{"formula": "reaction Ru(Me-amd)(CO)2* → Ru(Me-amd)(CO)* + CO* on Ru(10-15)", "case": "Me-amd: N,N'-dimethylacetamidinate", "xc": "rev-vdW-DF2", "Ru-C distance in the transition state (breaking bond) [Å]": 2.26, "magnitude of the transition state's imaginary frequency (rigid slab) [cm-1]": 106, "net Bader charge on the adsorbate in the transition state [e]": -0.83, "zero-point correction to the forward barrier [eV]": 0.00}